Simulation summary

compound	symmetry	method	result
PtCuGa	C2/m	DFT-r2SCAN	volume-normalised absorption cross-section of a small spherical particle in water over 400–700 nm 22 μm²/μm³; volume-normalised absorption cross-section of a small spherical particle in water over 700–1350 nm 4.1 μm²/μm³
FeAlO3	R-3	r2SCAN+U	band-gap shift per unit pressure -0.8 meV/GPa; computed slope of Eg versus the natural logarithm of volume 0.18 eV; computed slope of the minimum direct gap vs. ln(V/V0) 0.19 eV; slope of ln(magnetic moment) vs. ln(volume) 0.02; hydrostatic bulk modulus 233 GPa
monoclinic UK2Br4F2	C2/m, no. 12	DFT-HSE06	computed band-gap energy 3.37 eV
tetragonal Pt3VLa2Si4	P-4m2, no. 115	DFT-r2SCAN	minimum Pt–Si interatomic distance 2.44 angstrom; minimum V–Si interatomic distance 2.53 angstrom; minimum La–Si interatomic distance 3.26 angstrom
hexagonal Ti5Y	P-62m, no. 189	DFT-r2SCAN	CIE 1976 lightness 82; colour parameter a* -4; colour coordinate b* 2; C* value in CIELAB color space 4
rhombohedral K8I3BrCl4	R-3m, no. 166	r2SCAN+rVV10	volume 35.4 A^3/atom
Sc2OBr2	C2/m	r2SCAN+rVV10	effective mass of holes along c* 1.6 mₑ; hole mass along the b-axis 1.8 mₑ; hole effective mass along the a axis 11 mₑ
rhombohedral SnMnNi2O6	R3, no. 146	r2SCAN+U	mean Ni Bader volume 8.7 Å^3; mean Mn Bader volume 6.9 Å^3; mean Sn Bader volume 9.9 Å^3; mean O Bader volume 11.3 Å^3
monoclinic Mg3Si2	C2/c, no. 15	DFT-r2SCAN	volume 19.1 A^3/atom
rhombohedral Ni3Co6MoTi2	R3m, no. 160	DFT-r2SCAN	magnetic moment at the Mo site -0.36 μ_B; magnetic moment at the Ni site 0.20 μ_B
tetragonal Ru4Zr5Mg	P4/mmm, no. 123	DFT-r2SCAN	Zr 4d PDOS at EF (states/eV/Zr atom) 0.30; Ru 4d PDOS at EF (states/eV/Ru atom) 0.15
monoclinic CsSe2IO8	C2/m, no. 12	DFT-r2SCAN	electron density-of-states effective mass 3.2 mₑ; effective DOS Nc (T = 300 K) 1.5e+20 per cm³; energy separation between the two lowest conduction bands 1.27 eV; effective mass (holes) 6.8 mₑ; hole DOS effective mass 12 mₑ; effective valence band density of states (300 K) 1.1e+21 per cm³
Hf2ON2	P1	r2SCAN shifted to the HSE06 gap	direct absorption onset at α = 1 μm⁻¹ 3.81 eV; computed absorption onset relative to the band gap 0.64 eV; direct absorption onset at α = 10 μm⁻¹ 4.17 eV; direct optical absorption coefficient α at λ = 589 nm 0.00 per μm; ideal solar cell efficiency for a 0.5 μm thick absorber with direct absorption only 0.8 %
Zn3PBr2F	Pm	r2SCAN+rVV10 shifted to the HSE06 gap	static refractive index n(0) 2.02; electronic part of the relative permittivity (εel) 4.06; refractive index at a wavelength of 589 nm 2.10; birefringence Δn at long wavelengths 0.125; birefringence (λ = 589 nm) 0.151; V-number 15
K3Li2VF8	P-3m1	r2SCAN+U	magnetic moment at the V site 1.53 μ_B
Hf3IrZn2	P-3m1	DFT-r2SCAN	reflectance at 450 nm 49 %; reflectance at 550 nm 54 %; reflectance at 633 nm 55 %; reflectance at 650 nm 56 %
Y4PtAu3	Pmm2	DFT-r2SCAN	width of the hyperbolic region 0.00 eV; ⟨ε2^inter⟩ (800–2500 nm) 40
orthorhombic NbIBrCl2	Immm, no. 71	r2SCAN with spin–orbit coupling	spin splitting ΔEVB 0.00 meV; k-linear spin-splitting coefficient of the valence band 0.00 eV Å; spin splitting ΔCB 0.00 meV; SOC-induced spin-splitting parameter α (conduction band) 0.00 eV Å
monoclinic Ag6Se2F	C2/m, no. 12	DFT-r2SCAN	real permittivity ε′ at 633 nm 8.3; imaginary permittivity ε″ at 633 nm 10
cubic Mn4CrMo	F-43m, no. 216	DFT-r2SCAN	imaginary part of the interband dielectric function at 3 eV 21; imaginary part of the interband dielectric function at 5 eV 10
monoclinic Sr2VO7P	Cm, no. 8	DFT-r2SCAN	elastic constant C11 153 GPa; elastic constant C12 43.8 GPa; elastic constant C13 54.2 GPa; elastic constant C22 97.5 GPa; elastic constant C23 59.4 GPa; elastic constant C33 91.5 GPa
rhombohedral WNb3Ba2O12	R-3m, no. 166	DFT-HSE06	computed minimum direct band gap 1.42 eV
monoclinic Ag6Pt5	C2/m, no. 12	DFT-r2SCAN	CIE 1976 lightness 82; colour parameter a* 1; colour coordinate b* 5; C* value in CIELAB color space 5
BaMnC	P4/nmm	r2SCAN+rVV10	width of the hyperbolic region 0.00 eV; ⟨ε2^inter⟩ (800–2500 nm) 23
monoclinic Sc5CaS6	C2/m, no. 12	DFT-r2SCAN	unscreened Drude ħω_p 4.50 eV; lowest of the three principal unscreened plasma energies 3.82 eV; first (lowest) plasmon energy 2.57 eV; transparency bandwidth above the plasmon resonance 0.98 eV; localised surface plasmon Q factor (−ε1/ε2) for 633 nm light 2.2; fraction of incident sunlight absorbed by an opaque specimen 32 %
RbMgInBr6	P-31c	r2SCAN+rVV10	electron effective mass 0.86 mₑ
orthorhombic LiNa2KH4	Cmcm, no. 63	DFT-r2SCAN	valence-band separation Ev1 − Ev2 0.00 eV
monoclinic NiNbZrSi2	C2/m, no. 12	DFT-r2SCAN	Zr 4d electron count per atom (filled states) 3.2; band center ε_4d − EF of occupied Zr states -2.17 eV; Nb 4d electron count per atom (filled states) 4.4; band center ε_4d − EF of occupied Nb states -2.56 eV; Ni 3d electron count per atom (filled states) 8.9; band center ε_3d − EF of occupied Ni states -2.55 eV
hexagonal Au2Ge3	P63/mmc, no. 194	DFT-r2SCAN	minimum Au–Ge interatomic distance 2.62 angstrom
orthorhombic Rh3NiV2	Cmmm, no. 65	DFT-r2SCAN	imaginary part of the interband dielectric function at 3 eV 25; imaginary part of the interband dielectric function at 5 eV 7.5
Na3Sr(CO3)(PO4)	P21	DFT-r2SCAN	r²SCAN bandgap excluding SOC 5.13 eV
tetragonal Al4InAu3Ca2	P-4m2, no. 115	DFT-r2SCAN	width of the hyperbolic region 0.00 eV; ⟨ε2^inter⟩ (800–2500 nm) 29